crystal & space group & theory & result \\
\hline
tetragonal AgAu$_{12}$Pd$_3$ & P4/mmm & DFT-r2SCAN & unscreened free-carrier plasma energy ħω_p 7.06 eV; plasmonic figure of merit −ε′/ε″ at 633 nm 0.56; solar energy absorption of an opaque layer 31 %; T$_{vis}$ of a 10 nm film 33 %; bandwidth of hyperbolic dispersion 0.00 eV; average imaginary part of the interband relative permittivity (800–2500 nm) 14 \\
tetragonal Bi$_2$CaPd$_5$ & I4/mmm & DFT-r2SCAN & unscreened free-carrier plasma energy ħω_p 3.75 eV; first (lowest) plasmon energy 9.90 eV; plasmonic figure of merit −ε′/ε″ at 633 nm 0.36; solar energy absorption of an opaque layer 38 %; T$_{vis}$ of a 10 nm film 25 %; bandwidth of hyperbolic dispersion 0.00 eV \\
orthorhombic Ca$_7$CoN$_6$ & Pbcn & DFT-r2SCAN & nearest-neighbour bond length d(Co–N) 1.88 Å; nearest-neighbour bond length d(Ca–N) 2.32 Å \\
tetragonal InMg$_2$Pd & P4/mmm & DFT-r2SCAN & enthalpy of formation -0.46 eV atom⁻¹ \\